Calculated properties

Within HSE06, Pd3PtS8 in C2/m, #12 (remark: doubtful: it includes the strain energy of another functional's geometry) is found to have an energy of mixing from PtS2 and PdS2 in the Pnnm structure of 5.760 meV/atom.